First-principles data

Q: What does scalar-relativistic r2SCAN give for an isolated neutral C–Sb atom pair (lowest state identified, negative values mean the antimony end is negative) (remark: the basis may hold a barely bound electron too tightly)?
A: The dipole moment with the atoms 0.15 Å apart is -1.29 D.

Q: What does ωB97X-D3(BJ) give for gaseous Ru(cyclo[C(CH2CH2)CHCHCHCH])(dmpd) (dmpd: 2,4-dimethylpentadienyl)?
A: The dipole moment μ is 0.65 D.